Calculated properties

Calculations on D03 Ta$_3$W (evaluated at temperature T = 300 K) with r2SCAN yield a 100 × F$_{cubic}$/F$_{harmonic}$ at classical thermal displacements of 9, a % of heat-carrying phonon scattering from 4ph processes of 15 and an off-diagonal contribution to lattice thermal conductivity in percent of 0.00. Calculations on beta′-Mg$_9$Si$_5$ with r2SCAN with spin–orbit coupling (remark: The undoped crystal's own electrons and holes change the coefficient by 10 μV/K or more up to 10¹⁹ per cm³ at 300 K, up to 10¹⁹ at 600 K and up to 10²⁰ at 900 K, and the second set's often at heavier doping and lower temperature too. Those values, of which some even have their sign reversed, hang on the gap, and on giving electrons and holes the same relaxation time. r2SCAN usually makes a gap too narrow. HSE06 gives these bands a gap of 0.17 eV) yield a thermoelectric power of the undoped crystal parallel to the a axis at room temperature of -219 μV/K, a thermoelectric power of the undoped crystal parallel to the a axis at 600 K of -183 μV/K, a thermoelectric power of the undoped crystal parallel to the a axis at 900 K of -123 μV/K, a thermoelectric power of the undoped crystal parallel to the c axis at room temperature of 110 μV/K, a thermoelectric power of the undoped crystal parallel to the c axis at 600 K of 59 μV/K and a thermoelectric power of the undoped crystal parallel to the c axis at 900 K of 43 μV/K. Calculations on aluminum chloride oxide [Pmmn, #59] with r2SCAN+rVV10 yield an Al root mean square displacement (1D RMSD) at 298 K of 0.076 Å, an O root mean square displacement (1D RMSD) at 298 K of 0.078 Å and a Cl root mean square displacement (1D RMSD) at 298 K of 0.099 Å. Calculations on La2AgCuO2S2 [P-4m2] with r2SCAN (remark: has imaginary modes; without LO-TO splitting) yield an ω$_{max}$(Γ) of 464 1/cm. With r2SCAN+U+rVV10, we obtain for cobaltous bromide [P$\bar{3}$m1, #164] (evaluated at temperature T = 300 K) a median group velocity v$_g$ of the heat carriers in the direction of maximum thermal conductivity of 1.8 km s⁻¹ and a median relaxation time of heat-carrying phonons along the highest-κ direction of 5.3 ps. With r2SCAN with spin–orbit coupling, we obtain for CaLa$_2$Te$_4$ [I$\bar{4}$2d, #122] a thermoelectric power of the undoped crystal parallel to the a axis at 600 K of 524 μV/K, a thermoelectric power of the undoped crystal parallel to the a axis at 900 K of 345 μV/K, a thermoelectric power of the undoped crystal parallel to the c axis at 600 K of -775 μV/K and a thermoelectric power of the undoped crystal parallel to the c axis at 900 K of -428 μV/K. Calculations on HfFeSi [Pnma] with r2SCAN (remark: may be too low, without LO-TO splitting) yield a highest phonon frequency ω$_{max}$ of 410 1/cm. With r2SCAN+U and HSE06, we obtain for MnO$_6$TaW [P4$_2$nm, #102] a largest longitudinal piezoelectric stress constant of 0.16 C/m², a maximum longitudinal piezoelectric strain coefficient of 1.3 pC/N, a largest shear component of the piezoelectric strain tensor of 2.5 pC/N, a hydrostatic charge coefficient d$_h$ (absolute value) of 2.7 pC/N, a maximum longitudinal piezoelectric voltage coefficient of 5.8 mV m/N and a highest electromechanical coupling constant K² (thickness mode) of 0.0 %.